PBE+D3(BJ) gives a Br atom occupying a Se lattice site (site 3 of 4) in hexagonal MoW₂NbSe₈ (P-6m2, hexagonal) (1 in 24) a unit-cell edge length a of 3.312 angstrom, a length of lattice vector c of 25.27 angstrom, a mean dopant–neighbour distance over the 3 closest atoms of 2.630 angstrom and a relative change in mean atomic volume of -0.531 %.